Calculated properties

formula & space group & lab value & functional & ΔEf [eV/atom] \\
\hline
Co2NbGe & Fm-3m & - & r2SCAN & -0.2 \\
α-ZrSi & Pnma & formation enthalpy = -0.802 eV/atom (FeB type, 298 K) & r2SCAN & -1.0 \\
SnCu₂Cs₂Se₂S₂ & Ima2, orthorhombic & - & r²SCAN+rVV10 & -0.8 \\
TiKON & Pbca, orthorhombic & - & r2SCAN & -2.0 \\
BeSi₄O₉ & C2, monoclinic & - & r2SCAN & -3.0 \\
Sn₂Ti₃C₂ & P3̄m1, trigonal & - & r2SCAN & -0.7 \\
Ga₂InTlN₄ & I4̄2m, tetragonal & - & r2SCAN & -0.1 \\
W₇VAlCa₇Sr₁₆O₄₈ & P1, triclinic & - & r²SCANh & -3.0 \\
CdMg₃Te₄ & I4̄2m, tetragonal & - & HSE06+D3 & -0.8 \\
InLaN₂ & Pmc2₁, orthorhombic & - & HSE06 & -0.6 \\
cerium gallate & Pnma, orthorhombic & - & r2SCAN & -2.9 \\
tetragonal dimanganese boride & - & formation enthalpy = -91.6 kJ/mol (tetragonal, 298 K) & r2SCAN & -0.3 \\
Bi₈Co₇Zr₈ & F4̄3m, cubic & - & r2SCAN & -0.4 \\
Mo₃O₈ & Cmmm, orthorhombic & - & HSE06 & -1.9 \\
BaZnBO₃F & P6̄, hexagonal & - & r2SCAN & -2.8 \\
In₆CdHgGe₆Sb₂O₂₈ & P1, triclinic & - & r2SCAN & -1.7 \\
CsTh4Al3Si7 & P-6m2 & - & r2SCAN & -0.4 \\
Ti5RuSb2 & I4/mcm & - & r2SCAN & -0.5 \\
Au₂Ni₉O₁₃ & Cm, monoclinic & - & r2SCAN & -0.9 \\
ZrO & Pm-3m & - & r2SCAN & -2.7 \\
Sr2CuAsTe & P63/mmc & - & r²SCAN+rVV10 & -1.3 \\
InHg₂Au₂Pd₉Sb₂ & P4mm, tetragonal & - & r2SCAN & -0.3 \\
GaInPdYb & Pnma, orthorhombic & - & r2SCAN & -0.7 \\
Al₃Fe₇B₈ & P6/mmm, hexagonal & - & r2SCAN & -0.2 \\
Zr₅Sc₃N₈ & R3̄m, rhombohedral & - & r2SCAN & -2.1 \\
PbKF₃ & Pnma, orthorhombic & - & HSE06 & -2.5 \\
Zr₅Cd₂B₈Bi & P3m1, trigonal & - & r2SCAN & -0.8 \\
HfNd₂BO₂N₃ & Pnma, orthorhombic & - & r2SCAN & -2.2 \\
Hf3Os2Bi2 & I4/mmm & - & r2SCAN & -0.5 \\
molybdenum digermanide & P6₂22, hexagonal & - & r2SCAN & -0.1 \\
LiBaAgSiO4 & I-4 & - & r2SCAN & -2.4 \\
hexagonal Ni₁₇Y₂ & - & - & r2SCAN & -0.2 \\